DFT results

the Σ41 (910)[001] symmetric tilt grain boundary in fcc Rh was studied in RPBE (remark: not checked against measurements), where its work of separation equals 3.12 J m-2. an unsupported 5-cation-layer HfO$_{2}$ (101) slab cleaved from the tetragonal P42/nmc phase (indexed on a 3.6 × 3.6 × 5.2 Å cell, with 4 × (O added as a peroxide) on each face per 45 Å² cell) was studied in PBEsol on r²SCAN+rVV10 geometries (remark: not checked against measurements), where its energy of the parent bulk crystal relative to the bulk monoclinic (P21/c) phase equals 134.8 meV per cation. Within HSE06 (relaxed in HSE06), the interstitial O$_{2}$ molecule in InGaZnO$_{4}$ (amorphous, low density, 5.24 g/cm³) (at a site beside a void where it rests at charge 0 as a triplet O2 molecule, with O bonded to no metal, and O bonded to no metal) (remark: a learned potential made the glass; not checked against measurements, and a related check on crystals missed; one site in one model) is found to have an effective electron–electron correlation energy U of -0.14 eV. Within HSE, a vacancy on an O site in a stack of m-HfO$_{2}$(010) with TiN(001) electrodes on both sides (4.3 Å from the electrode's outer plane at interface 1, in the monoclinic HfO2, at a site bonded to 3 Hf, 9.4×10¹³ per cm²) (remark: one site in one model) is found to have a change in the electrode's Bader electron count caused by the defect of -0.03 and a minimum Hf-Hf distance across the vacant site of 3.46 Å. Within HSE06-D3(BJ)//r²SCAN+rVV10, the etch step (*Ge)(*GeH)(*Si)Si(OH) + HCl(g) → (*Ge)(*GeH)(*Si)SiCl + H2O(g) (HCl replacing OH) on Si$_{0.5}$Ge$_{0.5}$(100) with each Si–Ge dimer capped by OH at Si and H at Ge, alternating sides along the row (at the Si that starts bonded to O at 1.66, Si at 2.36, Ge at 2.40 and Ge at 2.47 Å, whose 1.66 Å bond breaks, 1.22 nm² cell) (remark: its k-points omit Γ, so the gap may be too wide; one random arrangement of the alloy) is found to have a vacuum-aligned lowest unoccupied level of the product slab, free of gaseous products of -3.30 eV. Within rev-vdW-DF2, a layer of Si adatoms on the Si-terminated (110) surface of Mo$_{5}$Si$_{3}$ (1.01 nm² cell) (remark: lies above a mixture of thinner and denser layers in rev-vdW-DF2) is found to have a work function for an areal density of 9.9 adsorbates per nm² of 4.85 eV and a q$_{Bader}$ per adsorbate (average, 9.9 nm⁻²) of -0.01 e. Within r²SCAN on r²SCAN+rVV10 geometries, a C atom (in CH3; bonded to 3 H, and to 3 Mo of the surface) of reacted AlMe2(OiPr) (split into C4H10AlO (on Mo and O) and CH3 (on Mo)) on Mo(110), with half a layer of O in threefold hollows (2×1) (coverage 0.89 per nm²) (remark: other products may be lower) is found to have an initial-state Bader charge of C (no core hole) of -0.53 e, a final-state partial charge on C from Bader analysis, including the charge of the core hole of -1.24 e and a ΔN$_{Bader}$ of the adsorbate (core-hole state minus ground state, overestimates charge transfer) of 0.57. Within ωB97M-V//ωB97X-D3(BJ), the gas-phase dissociation n-C3F7OCH3⁻ (in loosely held pieces) → CH3OCF2CFCF3 + F⁻ (parent molecule: heptafluoropropyl methyl ether) (remark: not checked against measurements) is found to have a 0 K dissociation energy of 2.40 eV. Within r²SCAN, B at the Ir(111)/β-Si$_{3}$N$_{4}$(0001) coincidence interface (one solute atom per 1.60 nm², matched at 25:3 surface cells, rotated by 30°, Si3N4 strained by 3.2% and 3.2%) (remark: not checked against measurements; an idealized interface, with no sites tried inside the Si3N4) is found to have a minimum segregation energy over all sites, relative to an interstitial site in bulk Ir (negative if bound) of -2.64 eV. Within transition-state theory on rev-vdW-DF2//r²SCAN+rVV10, the reaction O-H* + Ti(NMe2)4 → O-Ti(NMe2)3* + HNMe2 (Ti(NMe2)4 = tetrakis(dimethylamido)titanium) on Cu$_{2}$O(100) with a bridging OH density of 5.6 nm⁻², as a model of the native oxide on Cu (1.43 nm² cell, gas at 10 Pa) (remark: this method missed its lab check on sticking probabilities) is found to have a log₁₀ of the net reaction rate per surface site (s⁻¹) at 150 °C, side reactions ignored of 3.5, a log₁₀ of the net reaction rate per surface site (s⁻¹) at 250 °C, side reactions ignored of 2.0, a log₁₀ of the net reaction rate per surface site (s⁻¹) at 350 °C, side reactions ignored of 1.0 and a log₁₀ of the net reaction rate per surface site (s⁻¹) at 450 °C, side reactions ignored of 0.3. An N atom (in C6H18N3Ti; bonded to 2 C and Ti) of the adsorbed product of the step Ti(NMe2)4 → Ti(NMe2)3* + NMe2* on clean (0001) surface of ruthenium (coverage 0.99 per nm²) was studied in PBEsol ΔSCF on r²SCAN+rVV10 geometries (remark: not checked against measurements; the product may have lower forms; the hole is probably overscreened in this small cell), where its N 1s core-electron binding energy shift (ΔCEBE) referenced to N attached to 2 C and one Ti in gaseous Ti(N(CH3)2)4 after addition of the work function of the surface without adsorbates equals 0.11 eV. gadolinium and tantalum co-doped tetragonal-phase HfO$_{2}$ (P42/nmc), at 12.5% and 12.5% of cation sites, respectively (stress-free, one quasi-random Hf24Gd4Ta4O64 cell) was studied in r²SCAN+rVV10 (remark: not checked against measurements), where its shortest axis of the pseudocubic unit cell equals 5.097 Å, its intermediate-length cell edge in the pseudocubic setting equals 5.108 Å and its largest of the three pseudocubic cell lengths equals 5.175 Å. Within transition-state theory with Eckart tunneling on CCSD(T)//ωB97X-D3(BJ), the gas-phase protolysis SiHCl3 + H2O2 → SiCl3OOH + H2 (remark: the same calculation in ωB97M-V missed its lab check on rates) is found to have a base-10 logarithm of the limiting high-pressure rate constant k$_{∞}$ in cm³ molecule⁻¹ s⁻¹ at 100 °C of -34.5, a base-10 logarithm of the limiting high-pressure rate constant k$_{∞}$ in cm³ molecule⁻¹ s⁻¹ at 200 °C of -30.4, a base-10 logarithm of the limiting high-pressure rate constant k$_{∞}$ in cm³ molecule⁻¹ s⁻¹ at 300 °C of -27.6 and a base-10 logarithm of the limiting high-pressure rate constant k$_{∞}$ in cm³ molecule⁻¹ s⁻¹ at 400 °C of -25.5. yttrium-doped HfO$_{2}$ in the polar Pca2_1 phase, Y on 6.25% of cation sites with compensating V_O on 1.56% of O sites ((001) film at -2% biaxial strain, one quasi-random Hf30Y2O63 cell) was studied in r²SCAN+rVV10, where its mass density equals 10.413 g/cm³ and its effective IR-active phonon frequency equals 323 cm⁻¹. gaseous CFCl (name: chlorofluoromethylene) was studied in binary-encounter-Bethe (BEB) theory on Hartree-Fock orbitals with an ωB97M-V threshold, where its maximum total electron-impact ionization cross section equals 5.51 Å². Within harmonic transition-state theory on rev-vdW-DF2, *ZnCl$_{2}$ → *ZnCl + *Cl over Cu(111) (remark: this method missed its lab check on barriers; the saddle is mainly another motion than the bond's breaking) is found to have a log10 of the forward rate constant in s⁻¹ at 200 °C of 12.1, a log10 of the forward rate constant in s⁻¹ at 300 °C of 12.1, a log10 of the forward rate constant in s⁻¹ at 400 °C of 12.2, a log10 of the backward rate constant in site⁻¹ s⁻¹ at 300 °C and unit coverages of 9.5 and a log10 of the reactive sticking coefficient at 300 °C of 0.0.